Calculated properties

Q: What does PET-OMat-S (machine-learned potential) give for Pb6SSe5 (C2/m) (+1% biaxial strain in the (100) plane, other dimensions held)?
A: The minimum optical phonon frequency ω$_{min}$ at the Γ point (imaginary modes negative) is -29.14 cm^-1.

Q: What does BEEF-vdW give for AlMn (P4/mmm) (at 10 GPa)?
A: The minimum optical phonon frequency ω$_{min}$ at the Γ point (imaginary modes negative) is 361.2 cm^-1.

Task: estimate the DFT-HSE06 result for Al4AsSb3 (R3m).
Answer: minimum optical phonon frequency ω$_{min}$ at the Γ point (imaginary modes negative) 46.52 cm^-1

Q: What does rVV10 give for HfS$_{8}$SnTa$_{2}$ (P2/m)?
A: The minimum optical phonon frequency ω$_{min}$ at the Γ point (imaginary modes negative) is 22.57 cm^-1.